Simulation summary

Ba2Ir3RhGa10 (Cm); HSE06 hybrid DFT; density of electronic states g(E) within roughly 0.4 eV on either side of the Fermi level 0.360 states/eV per atom
YZnGe (P63/mmc), In substituting for Zn, 25% In; r2SCAN meta-GGA; unit-cell edge length a 4.198 angstrom; lattice parameter c 16.66 angstrom; mean dopant–neighbour distance over the 3 closest atoms 2.639 angstrom; volume change per atom 5.272 %
MgCd2O3 (Cmc21), (100) surface, 15.8 Å film; vdW-DF3-opt2; ionisation energy 6.06 eV
cubic Hg3S2F2 (I213), neutral F_i, calculated in a cell of 28 atoms; AM05; net spin magnetisation per cell 1 Bohr magnetons; largest local spin magnetic moment μ_spin 0.443 Bohr magnetons
monoclinic MnCu2Zn6 (C2/m); HSE12 (remark: not the ground state); density of electronic states g(E) within roughly 0.2 eV on either side of the Fermi level 0.227 states/eV per atom; spin polarization near the Fermi level -23.61 %; largest local spin magnetic moment μ_spin 4.213 Bohr magnetons
CdZnO2 (Pna21), (100) surface, 5.9 Å film; r2SCAN+rVV10; calculated band-gap energy 1.06 eV
orthorhombic ordered W0.5Mo0.5S2 (Cmm2), free-standing 2D crystal, layer count 3; optB88-vdW; conduction band minimum below the vacuum level 4.34 eV
rhombohedral La8As3P3N (R-3m), neutral As_P, 30-site supercell, all Δμ = 0 relative to the elemental phases; GGA-PBEsol; E_f 0.14 eV
cubic RhCoAl2 (110) (Fm-3m), film 8.2 angstroms in thickness; r2SCAN meta-GGA; density of electronic states g(E) within roughly 0.2 eV on either side of the Fermi level 0.556 states/eV per atom
half-Heusler NbIrGe (F-43m), neutral Ir_Ge, calculated in a cell of 48 atoms; rev-vdW-DF2 (remark: doubtful); net spin magnetisation per cell 0.006 Bohr magnetons; largest local spin magnetic moment μ_spin 0.000 Bohr magnetons
trigonal Nb3CrAl2C2 (11-20) (P3m1), film 4.6 angstroms in thickness; GGA-PBEsol; mean NN distance 2.182 angstrom; slab thickness between the outermost nuclei 3.010 angstrom; shortest interatomic distance d_min 1.928 angstrom
trigonal ordered Mg0.5Hg0.25Zn0.25Te (11-20) (P3m1), film 4.5 angstroms in thickness; GGA-PBEsol; calculated band-gap energy 2.37 eV
tetragonal Hf8Al (110) (I4/mmm), film 13.2 angstroms in thickness; r2SCAN meta-GGA; specific surface energy 2.03 J/m2
Y5CS5 (C2/m); GGA-PBEsol; softest optical mode frequency at q = 0 (negative if unstable) 100.2 cm⁻¹
monoclinic Mn3CoIr2Si6 (C2/m); MACE-MPA-0 (machine-learned potential); volume 11.4 Å3/atom
Ba2PtCu (R3m), (11-20) surface, 8.9 Å film; HISS; E_vac − EF 2.50 eV
trigonal Pt2PdSn6 (10-10) (P-3m1), film 11.8 angstroms in thickness; GGA-PBEsol; E_vac − EF 4.42 eV
orthorhombic Pd3CuZn (Cmcm); MACE-MPA-0 (machine-learned potential); volume 14.4 Å3/atom
Mo2RhPt (P4/mmm), neutral Pt-on-Mo antisite, 32-atom cell, from the pure elements; r2SCAN-L (remark: doubtful: it includes the strain energy of another functional's geometry); E_f 0.14 eV
Mg5PdAl (P4/mmm), In substituting for Mg (14-fold site), 1 in 20; GGA-PBEsol; density of electronic states g(E) within roughly 0.4 eV on either side of the Fermi level 0.348 states/eV per atom
In8Te3Se4S (P3m1), Bi substituting for Se (site 3 of 4), 1 in 12; HSE06+D3(BJ); calculated electronic gap between occupied and empty levels 0.074 eV; largest local spin magnetic moment μ_spin 0.200 Bohr magnetons
tetragonal ordered Sn0.5Ge0.5Se2 (101) (P-42c), film 15.1 angstroms in thickness; GGA-PBEsol; specific surface energy 0.25 J/m2
rhombohedral Sc2HfN2 (R-3m); r2SCAN meta-GGA; density of electronic states g(E) within roughly 0.4 eV on either side of the Fermi level 0.526 states/eV per atom
δ′-NbN, W_Nb, 1-in-18 replacement; GGA-PBEsol; density of electronic states g(E) within roughly 0.4 eV on either side of the Fermi level 0.189 states/eV per atom